First-principles data

transition-state theory on RPBE//r2SCAN+rVV10 predicts that the reaction O-Ta(NMe2)4* + H → O-Ta(NMe2)3(NMeCH2)* + H2 (hydrogen abstraction by a radical; following O-H* + Ta(NMe2)5 → O-Ta(NMe2)4* + HNMe2; the grafted Ta is bonded to one O of the surface) on α-cristobalite SiO2(101) with 4.9 single silanols per nm² (1.63 nm² cell) (remark: not checked against measurements) has a log₁₀ of the rate of crossing the barrier from the gas, per free site, in s⁻¹, at p = 1 Torr and T = 200 °C of 5.7, a log₁₀ of the rate of crossing the barrier from the gas, per free site, in s⁻¹, at p = 1 Torr and T = 300 °C of 5.6 and a log₁₀ of the rate of crossing the barrier from the gas, per free site, in s⁻¹, at p = 1 Torr and T = 400 °C of 5.6.
transition-state theory on rev-vdW-DF2//r2SCAN+rVV10 gives the etch step (*Si)SiH(OH)2 + H2O(g) → *SiH + SiH(OH)3(g) (H2O breaking the last Si-Si back bond) on Si(111) covered by 1 ML H (one per top Si atom) (periodic surface cell, 1.15 nm² in area) (remark: r2SCAN+rVV10 missed its lab check on barriers) a log10 of the rate per vacant site in s⁻¹ for barrier crossing from the gas phase, 1 Torr and 25 °C of -13.9, a log10 of the rate per vacant site in s⁻¹ for barrier crossing from the gas phase, 1 Torr and 250 °C of -7.1, a log10 of the rate per vacant site in s⁻¹ for barrier crossing from the gas phase, 1 Torr and 600 °C of -3.3, a log10 of the unimolecular rate constant in s⁻¹ at 25 °C, adsorbed state to transition state of -9.2, a log10 of the unimolecular rate constant in s⁻¹ at 250 °C, adsorbed state to transition state of -0.1 and a log10 of the unimolecular rate constant in s⁻¹ at 600 °C, adsorbed state to transition state of 4.8.
transition-state theory on RPBE//r2SCAN+rVV10 gives the reaction Ge2H6(g) → GeH3* + GeH3* (dissociative adsorption; GeH3 goes to the Ge atom and GeH3 to the Si atom) at neighbouring atoms of two dimers in one row (bare Si and bare Ge) on otherwise hydrogen-terminated Si(001) 2x1 surface (slab model with a 2.36 nm² lateral cell) (remark: r2SCAN+rVV10 missed its lab check on barriers) a log₁₀ of the rate of crossing the barrier from the gas, per free site, in s⁻¹, at p = 1 Torr and T = 400 °C of -4.5, a log₁₀ of the rate of crossing the barrier from the gas, per free site, in s⁻¹, at p = 1 Torr and T = 600 °C of -3.1, a log₁₀ of the rate of crossing the barrier from the gas, per free site, in s⁻¹, at p = 1 Torr and T = 800 °C of -2.1 and a log₁₀ of the rate of crossing the barrier from the gas, per free site, in s⁻¹, at p = 1 Torr and T = 1000 °C of -1.5.